In-Ga-Zn oxide (amorphous, 1:3:2 metal atomic ratio), O atom (bonded to 2 In and 1 Ga at 1.87 to 2.07 Å), defect-free quenched configuration #7; LAK on r2SCAN geometries (remark: such values missed their lab check; a learned potential made the glass); C_Q(¹⁷O) 4.77 MHz
In-Ga-Zn oxide (amorphous, 2:1:2 metal atomic ratio), O atom (bonded to 2 In, 1 Ga and 1 Zn; 3.97 Å from the defect) at interstitial H (charge -1; as H on metal; nearest metals Ga at 1.7 Å, In at 1.9 Å, In at 3.0 Å, Ga at 3.0 Å and In at 3.2 Å); HSE06 on r2SCAN geometries (remark: such values missed their lab check; a learned potential made the glass; usually not the lowest form at this charge); C_Q(¹⁷O) 3.05 MHz